Na3HF2 (space group Immm), +0.8% uniaxial strain along [001] by LDA → energy relative to the unstrained cell 0.094 meV/atom, uniaxial stress, positive in tension 0.568 GPa
Cd6Te5Se (space group Cm), +2.25% biaxial strain in the (010) plane, other dimensions held by MACE-MPA-0 (machine-learned potential) → energy relative to the unstrained cell 8.353 meV/atom, mean in-plane stress, positive in tension 1.603 GPa
BaSnF6 (space group Fm-3m), +1.6% biaxial strain in the (001) plane, other dimensions held by r²SCAN → energy relative to the unstrained cell 4.213 meV/atom, mean in-plane stress, positive in tension 1.675 GPa
periclase (MgO), uniaxial [001] strain of +1% by optPBE-vdW → energy relative to the unstrained cell 0.636 meV/atom, uniaxial stress, positive in tension 2.286 GPa
CoSn2 (space group Fm-3m), +0.5% (001) biaxial strain by MACE-MPA-0 (machine-learned potential) → energy relative to the unstrained cell 0.546 meV/atom, mean in-plane stress, positive in tension 0.886 GPa
LiCd2GaS4 (space group I-42m), +3% biaxial strain in (001), no Poisson relaxation by LDA → energy relative to the unstrained cell 12.95 meV/atom, mean in-plane stress, positive in tension 3.179 GPa
Mg4ZnO5 (space group R-3m), -1.6% (0001) biaxial strain by r²SCAN → energy relative to the unstrained cell 6.629 meV/atom, mean in-plane stress, positive in tension -6.991 GPa
Ca2In2S5 (space group P-3m1), -1.6% (0001) biaxial strain by r2SCAN+D3(BJ) → energy relative to the unstrained cell 4.122 meV/atom, mean in-plane stress, positive in tension -1.692 GPa
BaSe2S (space group P-421m), ε = -3% along [100], all other strain components zero by PBEsol → energy relative to the unstrained cell 4.451 meV/atom, uniaxial stress, positive in tension -1.815 GPa
MgZn2SeTe2 (space group P3m1), uniaxial [0001] strain of +2.4% by MS-PBEl → energy relative to the unstrained cell 2.898 meV/atom, uniaxial stress, positive in tension 1.449 GPa
WOCl4 (space group I4), +0.5% (001) biaxial strain by rVV10 → energy relative to the unstrained cell 0.107 meV/atom, mean in-plane stress, positive in tension 0.145 GPa
Sr2Ca4TeSe5 (space group C2), under +3.38% shear between [100] and [010] by r2SCAN+D3(BJ) → energy relative to the unstrained cell 3.256 meV/atom, shear stress 1.094 GPa
2H-SnS2 (space group P-3m1), +3.6% shear strain between [0001] and [11-20] by PBEsol+D3 → energy relative to the unstrained cell 1.476 meV/atom, shear stress 0.630 GPa
In3GaSbAs3 (space group Amm2), +3.6% biaxial strain in the (100) plane by HSE06 → energy relative to the unstrained cell 27.72 meV/atom, mean in-plane stress, positive in tension 3.685 GPa
In2S3 (space group C2/m), +1% (001) biaxial strain by LDA → energy relative to the unstrained cell 1.560 meV/atom, mean in-plane stress, positive in tension 1.106 GPa
Hf2N2S (space group Immm), uniaxial [010] strain of -3.6% by LDA → energy relative to the unstrained cell 16.52 meV/atom, uniaxial stress, positive in tension -8.951 GPa